Crystal	Case	Theory	Remark	Result
Mg/Ti co-substituted wurtzite AlN with cation-site fractions of 8.33% Mg and 8.33% Ti	biaxially strained (+3%) (0001) film, single Al40Mg4Ti4N48 SQS, coherent polarization reversal through the layered hexagonal phase	DFT-PBEsol	not checked against measurements	switching barrier 94.9 meV per formula unit; energy of the reversed state relative to the start, with the dopants left in place 4.8 meV per formula unit; spontaneous polarization (half the charge switched along c) 110.3 μC/cm²
Mg/Hf co-substituted wurtzite AlN with cation-site fractions of 16.7% Mg and 16.7% Hf	(0001) film under -1% biaxial strain, one quasirandom Al32Mg8Hf8N48 supercell, lowest of the unconstrained polarization-reversal paths found, 48 f.u. reversed	r2SCAN+rVV10	not checked against measurements	switching barrier 71.1 meV per formula unit
Sc-substituted wurtzite Zn0.67Mg0.33O (cation-site fraction 8.33%) with compensating cation vacancies (cation-site fraction 4.17%)	stress-free, one Zn26Mg16Sc4O48 SQS, homogeneous ferroelectric reversal along the path through the layered-hexagonal nonpolar reference	DFT (LDA)	not checked against measurements	switching barrier 16.0 meV per formula unit; energy of the reversed state relative to the start, with the dopants left in place 11.7 meV per formula unit
Zn/Zr co-substituted wurtzite GaN with cation-site fractions of 16.7% Zn and 16.7% Zr	(0001) film under -2% biaxial strain, one quasirandom Ga32Zn8Zr8N48 supercell, lowest of the unconstrained polarization-reversal paths found, 48 f.u. reversed	DFT (LDA)	not checked against measurements	switching barrier 103.9 meV per formula unit
wurtzite AlN with Be on 12.5% of the cation sites and Hf on 12.5% of the cation sites	stress-free, one quasi-random Al36Be6Hf6N48 cell, uniform polarization reversal through the layered hexagonal structure	DFT-PBEsol	not checked against measurements	switching barrier 136.3 meV per formula unit; energy of the reversed state relative to the start, with the dopants left in place -2.7 meV per formula unit; spontaneous polarization (half the charge switched along c) 120.7 μC/cm²
polar orthorhombic (Pca21) Hf0.5Zr0.5O2 with Ba on 3.12% of the cation sites and compensating vacancies on 1.56% of the O sites	(001) film at +2% biaxial strain, one quasi-random Zr16Hf15BaO63 cell, lowest unconstrained path found for polarization reversal in 32 formula units	HSE06 on r2SCAN+rVV10 geometries	not checked against measurements; the path passes a structure below both polar states; its saddle is one of uniform reversal	switching barrier 12.6 meV per formula unit
polar orthorhombic Hf0.5Zr0.5O2 (space group 29) with a cation-site Ti fraction of 12.5%	(001) film, 0% biaxial strain, Hf14Zr14Ti4O64 SQS cell, homogeneous polarization switching with polar and spacer layers interchanged	DFT (LDA)	not checked against measurements	switching barrier 57.2 meV per formula unit; energy of the reversed state relative to the start, with the dopants left in place 0.6 meV per formula unit; spontaneous polarization (half the charge switched along c) 57.9 μC/cm²
Hf0.5Zr0.5O2 in the polar orthorhombic phase (space group Pca2_1, No. 29) with uncompensated V_O on 3.12% of O sites	uniform switching through the tetragonal structure, (111) film, ε_biax = +2%, one quasirandom Hf16Zr16O62 cell	HSE06 on r2SCAN+rVV10 geometries	not checked against measurements; the tetragonal structure is distorted	switching barrier 52.0 meV per formula unit